DFT results

* LiF(100), reaction Li* + F* + THF(g) → Li vacancy + LiF(THF)(g) at a top Li atom (originally bonded to 5 F), 1.18 nm² cell: ωB97M-V//r²SCAN+rVV10 (remark: not checked against measurements) net reaction energy per atom removed 3.18 eV
* CuCl (110) surface, reaction Cu* + Cl* + HI(g) → Cu vacancy + CuI(g) + HCl(g) at a top Cu atom (originally bonded to 3 Cl), 1.60 nm² cell: r²SCAN+rVV10 (remark: this method missed its lab check on which materials etch; the whole slab distorted, so it may not be the real surface) net reaction energy per atom removed 2.59 eV
* fluorinated anatase TiO2(101) with an F coverage of 10.3 nm⁻², reaction Ti* + 4 F* + HNMe2(g) → Ti vacancy + TiF3(NMe2)(g) + HF(g) at a top Ti atom (originally bonded to 4 O and 2 F), 1.16 nm² cell: HSE06-D3(BJ)//r²SCAN+rVV10 (remark: r2SCAN+rVV10 missed its lab check on which materials etch) net reaction energy per atom removed 4.37 eV
* NiF2 (110) surface, reaction Ni* + 2 F* + Zn(C2H5)2(g) → Ni vacancy + NiF(C2H5)(g) + ZnF(C2H5)(g) at a top Ni atom (originally bonded to 5 F), 1.20 nm² cell: r²SCAN+rVV10 (remark: this method missed its lab check on which materials etch; another spin state is close in energy) net reaction energy per atom removed 5.48 eV
* periodic bulk crystal of CdF2 (Fm-3m), etch reaction CdF2(s) + 2 NH3(g) → CdF2(NH3)2(g): r²SCAN+rVV10 net reaction energy per atom removed 1.69 eV
* β-ZrF4(100) carrying one extra ZrF4 formula unit, reaction Zr* + 4 F* + CH3COOH(g) → ZrF3(CH3COO)(g) + HF(g) at the added Zr atom (originally bonded to 6 F), 1.54 nm² cell: rev-vdW-DF2//r²SCAN+rVV10 (remark: r2SCAN+rVV10 missed its lab check on which materials etch) net reaction energy per atom removed 1.50 eV
* YF3(010) with one added YF3 unit, reaction Y* + 3 F* + SiCl4(g) → YF2Cl(g) + SiFCl3(g) at the added Y atom (originally bonded to 6 F), 1.66 nm² cell: ωB97M-V//r²SCAN+rVV10 (remark: r2SCAN+rVV10 missed its lab check on which materials etch) net reaction energy per atom removed 2.89 eV
* bare (100) facet of CoO, reaction Co* + 2 HCl(g) + CO(g) → Co vacancy holding 2 H + CoCl2(CO)(g) at a top Co atom (originally bonded to 5 O), 1.42 nm² cell: HSE06-D3(BJ)//r²SCAN+rVV10 (remark: not checked against measurements; a structure isn't fully relaxed; another spin state is close in energy) net reaction energy per atom removed 0.21 eV
* β-PbF2 (111) surface, reaction Pb* + 2 F* + 2 CH3OH(g) → Pb vacancy + Pb(OCH3)2(g) + 2 HF(g) at a top Pb atom (originally bonded to 7 F), 1.35 nm² cell: RPBE//r²SCAN+rVV10 (remark: r2SCAN+rVV10 missed its lab check on which materials etch; may include a rearrangement of the surface; the vacancy's form may be peculiar to r2SCAN+rVV10) net reaction energy per atom removed 4.04 eV
* fluorinated m-ZrO2(-111) with 18.0 F/nm², reaction Zr* + 4 F* + 4 CH3SH(g) → Zr vacancy + Zr(SCH3)4(g) + 4 HF(g) at a top Zr atom (originally bonded to 6 F; already out on the surface, 6.4 Å from its lattice site), in a rebuilt form of the surface, 1.33 nm² cell: rev-vdW-DF2//r²SCAN+rVV10 (remark: r2SCAN+rVV10 missed its lab check on which materials etch; the surface has many rebuilt forms, and lower ones may exist; the surface is metastable, as it has a lower form) net reaction energy per atom removed 5.58 eV
* AlF3/α-AlF3(01-12) with one AlF3 unit added, reaction Al* + 3 F* + 2 CH3COOH(g) → AlF(CH3COO)2(g) + 2 HF(g) at the added Al atom (originally bonded to 5 F), 1.92 nm² cell: RPBE//r²SCAN+rVV10 (remark: r2SCAN+rVV10 missed its lab check on which materials etch) net reaction energy per atom removed 1.73 eV
* HfF4(100), reaction Hf* + 4 F* + 2 CH3CN(g) → Hf vacancy + HfF4(CH3CN)2(g) at a top Hf atom (originally bonded to 6 F), 1.52 nm² cell: RPBE//r²SCAN+rVV10 (remark: not checked against measurements) net reaction energy per atom removed 0.13 eV
* HfOF2 in the amorphous phase, reaction Hf* + 4 F* + 2 pyridine(g) → Hf vacancy + HfF4(py)2(g) (py = pyridine) at a top Hf atom (originally bonded to 6 F), 1.39 nm² cell: r²SCAN+rVV10 (remark: not checked against measurements; one site of one small amorphous model) net reaction energy per atom removed 0.67 eV
* fluorinated rutile SnO2(110) slab with 9.3 surface F per nm², reaction Sn* + 4 F* + 3 Al(CH3)3(g) → Sn vacancy + SnF(CH3)3(g) + 3 AlF(CH3)2(g) at a top Sn atom (originally bonded to 5 O and 1 F), 1.29 nm² cell: ωB97M-V//r²SCAN+rVV10 (remark: r2SCAN+rVV10 missed its lab check on which materials etch; sensitive to the slab's thickness) net reaction energy per atom removed 1.48 eV
* bulk CaF2 (Fm-3m), etch reaction CaF2(s) + HI(g) → CaFI(g) + HF(g): HSE06-D3(BJ)//r²SCAN+rVV10 (remark: only r2SCAN+rVV10 has a lab check's verdict) net reaction energy per atom removed 4.08 eV
* LaCl3(10-10), reaction La* + 3 Cl* + 2 HNMe2(g) → La vacancy + LaCl(NMe2)2(g) + 2 HCl(g) at a top La atom (originally bonded to 8 Cl), 1.96 nm² cell: HSE06-D3(BJ)//r²SCAN+rVV10 (remark: r2SCAN+rVV10 missed its lab check on which materials etch) net reaction energy per atom removed 7.83 eV